Calculated properties

the reactant complex of the gas-phase ligand exchange Ir(acac)(cod) + Al(CH3)3 → Ir(CH3)(cod) + Al(acac)(CH3)2, singlet; acac: acetylacetonate, cod: 1,5-cyclooctadiene
functional: ωB97M-V//ωB97X-D3(BJ)
remark: not checked against measurements
enthalpy at 298 K relative to the separated reactants: -65.6 kJ/mol